{"compound": "H-covered Si(110) surface, apart from the reacting sites", "system": "reaction Si2H6(g) → Si2H5* + H* (dissociative adsorption) at two bonded surface atoms (bare Si and bare Si), A = 1.25 nm² per surface cell", "method": "HSE06-D3(BJ)//r²SCAN+rVV10 with a CCSD(T) cluster correction", "remark": "not checked against measurements", "pre-reaction adsorption energy, negative when bound [eV]": -0.51, "E(product) − E(separated reactants) [eV]": -2.48}